DFT results

We ran DFT (PBEsol) on an I_Te center (6-fold site) in a sheet of GeSc2Te4 (1 in 16) and found that its lattice constant a is 4.109 Å, its height between the outermost atoms is 10.54 Å, its mean distance from the doped site to its 6 nearest neighbours is 3.101 Å and its change in area per atom is 0.009 %.

When the (010) surface of MnP-type PtGe [Pnma] (7.5 Å film) is calculated with WC (remark: doubtful: it includes the strain energy of another functional's geometry), the surface energy is 1.48 J/m².

When the (11-20) face of AlInO3 [R3c, No. 161] (10.4 Å film) is calculated with DFT (PBE), the ionization potential is 6.60 eV.

When C3N3Nb4V2 [C2/m, No. 12] is calculated with DFT (PBEsol), the density of states within about 0.4 eV of the Fermi level is 0.520 states/eV per atom.